First-principles data

| compound | symmetry | system | functional | remark | Br 3d core-level binding energy shift relative to substitutional Br on the Te site in charge state +1 [eV] |
|---|---|---|---|---|---|
| zinc-blende CdTe | F-43m | Br on Te's site next to a vacancy of Cd, charge -1, atom: Br with 3 Cd at 2.84 Å, part of the defect | HSE06 ΔSCF on r2SCAN geometries | such values missed their lab check, which had only other elements | -0.72 |